Computed values

At the LDA level, La replacing U (La_U) in Al₂Au₂U (Cmme, #67) (1 in 6) (remark: not the ground state) shows an average DOS within approximately ±0.4 eV of the Fermi level of 1.613 states/eV per atom, a spin polarisation near the Fermi level of 65.61 %, a total magnetic moment per cell of 11.41 Bohr magnetons and a largest local spin magnetic moment μ_spin of 2.169 Bohr magnetons.
At the PBEsol+DMFT level, FeRuLaP₂(1 0 0) (I-4m2, #119) (5.9 Å film) shows a theoretical bandgap energy of 0.0 eV.
At the r²SCAN level, Ga₃Pd₂Mg₂(0 0 1) (C2/m, #12) (18.6 Å film) shows an avg. NN distance r_NN of 2.569 Å, a separation of the film's two opposite outermost atomic planes of 17.59 Å and a shortest interatomic distance of 2.488 Å.
According to HSE06, a neutral Te-site vacancy (V_Te) in Sc₄C₂SbTe (P-6m2, #187) (32-atom cell) has an average DOS within approximately ±0.4 eV of the Fermi level of 0.307 states/eV per atom.
According to r²SCAN, a neutral O vacancy (site 2 of 5) in MgCrO4 (C2/m) (24-atom cell) has a total magnetic moment per cell of 2 Bohr magnetons and a largest local spin magnetic moment μ_spin of 1.495 Bohr magnetons.
According to TM, InCuAgMg (F-43m, #216) (remark: doubtful: it includes the strain energy of another functional's geometry) has a formation energy per atom of -0.1 eV atom⁻¹.
According to r²SCAN, RhCoMg₂Si (Pmc2₁, #26) has a mass per unit volume of 5.295 g/cc, an avg. NN distance r_NN of 2.404 Å, an a-axis lattice constant of 4.264 Å, a cell length b of 5.940 Å, a cell length c of 5.908 Å and an average distance from Co to its 3 nearest neighbors of 2.285 Å.
According to r2SCAN-L, an atomically thin sheet of MoWSe₂Te₂ (Cm, #8) (2 layers) has an IP of 4.9 eV.